{"formula": "SrCaCo(PO4)2", "sg": "P-1", "case": "temp. 600 K", "xc": "r²SCAN+U", "a-axis κph within one 100 nm crystallite [W m-1 K-1]": 1.2, "b-axis κph within one 100 nm crystallite [W m-1 K-1]": 1.3, "phonon thermal conductivity in the c direction inside one 100 nm grain [W m-1 K-1]": 1.2}